aminated monoclinic HfO2(001), with 3.8 bridging NH2 and 3.8 bridging OH per nm², reaction N-H* + MoO2Cl2 → N-MoO2Cl* + HCl at a full inhibitor layer of aniline (bound by aniline + NH2* → C6H6N* + NH3; 3.8 per nm²), less one molecule per cell,, 1.06 nm² cell by r2SCAN+rVV10 (remark: not checked against measurements; an unconfirmed saddle; the slab has a lower form) -> ΔE_TS (vs. separated reactants) -0.69 eV, surface reaction barrier starting from the adsorbed state 0.89 eV, TS energy on the inhibited surface relative to that on the uninhibited surface, each at its best site 0.16 eV
clean (111) facet of Cu, reaction Ru(EtCp)2 → Ru(EtCp)* + EtCp* (Ru(EtCp)2 = bis(ethylcyclopentadienyl)ruthenium) at a full inhibitor layer of butanoic acid (bound by nPrCOOH → C4H7O2* + ½ H2; 6.1 per nm²), less one molecule per cell,, surface cell area 1.48 nm², p = 10 Pa by transition-state theory on r2SCAN+rVV10 (remark: not checked against measurements; a surface atom is drawn up, over an unknown barrier; from a constrained structure, not a true saddle; the final products' energy is unknown; the inhibitors move aside, over an unknown barrier; with estimated vibrations) -> log10 of the net rate per site in s⁻¹ at 150 °C, ignoring competing reactions -47.9, log10 of the net rate per site in s⁻¹ at 250 °C, ignoring competing reactions -38.9, log10 of the net rate per site in s⁻¹ at 350 °C, ignoring competing reactions -32.7
bare TiN(100) slab, reaction [C5H7O2]* + Mo(cht)(CO)3 → [C5H7O2]Mo(cht)(CO)2* + CO (Mo(cht)(CO)3 = tricarbonyl(cycloheptatriene)molybdenum) at a full inhibitor layer of acetylacetone (enol) (bound by Hacac → C5H7O2* + ½ H2; 3.4 per nm²), surface cell area 1.78 nm², p = 10 Pa by transition-state theory on optB88-vdW//r2SCAN+rVV10 (remark: not checked against measurements; from a constrained structure, not a true saddle; its electronic state is in doubt; with estimated vibrations) -> base-10 logarithm of the unimolecular rate constant from the adsorbed state in s⁻¹ at 250 °C -39.9
a-SiO2 in the dried state (surface concentration of free OH: 1.4/nm²) with Si sites that are strained and exposed, reaction [C6H5N]H* + Ru(EtCp)2 → [C6H5N]Ru(EtCp)* + EtCpH (Ru(EtCp)2 = bis(ethylcyclopentadienyl)ruthenium) at a full inhibitor layer of aniline (bound by aniline → C6H6N* + H*; 1.4 per nm²), less one molecule per cell,, 1.45 nm² surface unit cell by rev-vdW-DF2//r2SCAN+rVV10 (remark: not checked against measurements; crowded by its periodic images; one patch of a glass that a learned potential made; the slab has a lower form) -> surface reaction barrier starting from the adsorbed state 2.82 eV